r2SCAN+rVV10 predicts that LiPaS3 [C2/m] has a VB1–VB2 splitting of 0.13 eV.
r2SCAN meta-GGA gives Rb2Ca2UO6 [C2/m] a VB1–VB2 splitting of 0.03 eV.
r2SCAN meta-GGA gives GaS [Pnnm] a VB1–VB2 splitting of 0.28 eV.
r2SCAN meta-GGA gives the zirconium cobalt iridium antimonide Zr2CoIrSb2 [Pm] a VB1–VB2 splitting of 0.00 eV.